crystal & space group & system & functional & result \\
\hline
Pt5 Te7 & P3m1 & (0001)-oriented surface, slab: large & the study of adsorption in BEEF-vdW (on RPBE's structures) & BEEF-vdW ensemble standard deviation of the OH adsorption energy 0.15 eV; BEEF-vdW ensemble standard deviation of the OOH adsorption energy 0.31 eV; BEEF-vdW error estimate for the adsorption energy of OH relative to that of OOH 0.16 eV \\
N4 Si1 Ti6 & Cmcm & (130)-oriented surface & the study of adsorption in BEEF-vdW (on RPBE's structures) & BEEF-vdW ensemble standard deviation of the OH adsorption energy 0.29 eV; σ$_{BEEF}$-vdW(ΔE$_{ads}$(Cl)) 0.18 eV; BEEF-vdW ensemble spread of the difference between the Cl* and OH* binding energies 0.15 eV \\
Ca1 Cu6 O8 & Fm$\bar{3}$m & (111)-oriented surface & the study of adsorption in BEEF-vdW (on RPBE's structures) & BEEF-vdW ensemble standard deviation of the OH adsorption energy 0.18 eV; BEEF-vdW ensemble standard deviation of the OOH adsorption energy 0.37 eV; BEEF-vdW error estimate for the adsorption energy of OH relative to that of OOH 0.19 eV \\
Mg1 Ni4 Sc3 & R$\bar{3}$m & (11$\bar{2}$0)-oriented surface & the study of adsorption in BEEF-vdW (on RPBE's structures) & BEEF-vdW ensemble standard deviation of the OH adsorption energy 0.24 eV; σ$_{BEEF}$-vdW(ΔE$_{ads}$(Cl)) 0.20 eV; BEEF-vdW ensemble spread of the difference between the Cl* and OH* binding energies 0.11 eV \\
Bi1 Rh2 & Pnma & (100)-oriented surface, slab: large & the study of adsorption in BEEF-vdW (on RPBE's structures) & BEEF-vdW ensemble standard deviation of the OH adsorption energy 0.16 eV; BEEF-vdW ensemble standard deviation of the OOH adsorption energy 0.29 eV; BEEF-vdW error estimate for the adsorption energy of OH relative to that of OOH 0.16 eV \\
RhBi2 & Pa-3 & (100) surface, slab: large & the study of adsorption in BEEF-vdW (on RPBE's structures) & BEEF-vdW ensemble standard deviation of the OH adsorption energy 0.22 eV; BEEF-vdW ensemble standard deviation of the OOH adsorption energy 0.35 eV; BEEF-vdW error estimate for the adsorption energy of OH relative to that of OOH 0.18 eV \\